Computed values

Crystal	Case	Method	Remark	Core-level C 1s binding-energy shift (relative to C bonded to 3 H and Si in gaseous SiHMe3) [eV]
bare (100)-oriented silicon surface with asymmetric dimers in a primitive (2×2) pattern	C atom (bonded to 3 H and Si; one of 3 alike) of intact adsorbed SiHMe3, coverage 0.85 per nm²	PBEsol ΔSCF on r²SCAN+rVV10 geometries	not checked against measurements	-0.48